DFT results

Formula, Space group, Functional, Remark, Result
AgF6V, R-3, DFT-PBEsol, -, arithmetic mean of the Voigt and Reuss shear moduli 7.95 GPa; Hill-averaged Young's modulus 19.71 GPa; elastic tensor component C11 21.56 GPa; elastic tensor component C12 2.07 GPa; elastic tensor component C13 11.50 GPa
Mn2SnW3, Cmmm, PET-OMat-S (machine-learned potential), -, arithmetic mean of the Voigt and Reuss shear moduli 75.36 GPa; Hill-averaged Young's modulus 197.0 GPa; polycrystalline Poisson's ratio ν (Hill average) 0.307; longitudinal sound speed in the polycrystalline material 4.399 km s⁻¹; polycrystalline shear wave velocity 2.321 km s⁻¹; Debye temperature from elastic constants 310.3 K
CaIn2Se4, P-42m, DFT (r2SCAN), -, arithmetic mean of the Voigt and Reuss shear moduli 6.73 GPa; Hill-averaged Young's modulus 18.72 GPa; elastic tensor component C11 38.07 GPa; elastic tensor component C12 34.75 GPa; elastic tensor component C13 19.53 GPa
Pd2PtYb, P4/mmm, SevenNet-0 (machine-learned potential), -, arithmetic mean of the Voigt and Reuss shear moduli 35.02 GPa; Hill-averaged Young's modulus 96.28 GPa; elastic tensor component C11 154.1 GPa; elastic tensor component C12 112.1 GPa; elastic tensor component C13 113.1 GPa; elastic tensor component C33 167.9 GPa
Ag5Ge, R32, MACE-MPA-0 (machine-learned potential), -, arithmetic mean of the Voigt and Reuss shear moduli 18.93 GPa; Hill-averaged Young's modulus 52.26 GPa; elastic tensor component C11 98.63 GPa; elastic tensor component C12 67.97 GPa; elastic tensor component C13 52.06 GPa; elastic tensor component C33 114.6 GPa
Ni4FeGa5, P4/mmm, PET-OMat-S (machine-learned potential), -, arithmetic mean of the Voigt and Reuss shear moduli 49.58 GPa; Hill-averaged Young's modulus 134.4 GPa; elastic tensor component C11 185.8 GPa; elastic tensor component C12 136.4 GPa; elastic tensor component C13 140.8 GPa; elastic tensor component C33 183.2 GPa
La4MgSr, P4/mmm, MACE-MPA-0 (machine-learned potential), -, arithmetic mean of the Voigt and Reuss shear moduli 18.18 GPa; Hill-averaged Young's modulus 44.57 GPa; elastic tensor component C11 53.31 GPa; elastic tensor component C12 5.84 GPa; elastic tensor component C13 20.93 GPa; elastic tensor component C33 42.06 GPa
ordered Sn1.5Ge3.5C, Cm, PET-OMAD-S (machine-learned potential), doubtful: it relaxed to a cell whose proportions differ from the given one's by over 8%, arithmetic mean of the Voigt and Reuss shear moduli 16.83 GPa; Hill-averaged Young's modulus 46.33 GPa; polycrystalline Poisson's ratio ν (Hill average) 0.376; longitudinal sound speed in the polycrystalline material 3.748 km s⁻¹; polycrystalline shear wave velocity 1.671 km s⁻¹; Debye temperature from elastic constants 205.4 K